bare (111)-oriented rhodium surface, surface Rh atom (bonded to 9 Rh, and to Cl and Nb of the adsorbate; 0.2 Å above the adsorbate-free surface's top heavy atom; one of 2 alike) beside intact adsorbed NbCl5, adsorbate coverage of 1.01 per nm²; r²SCAN on r²SCAN+rVV10 geometries (remark: at best metastable, as a reacted form is lower); Bader charge of Rh (ground state) -0.01 e; Bader charge of Rh (with the core hole, counting its charge) -0.12 e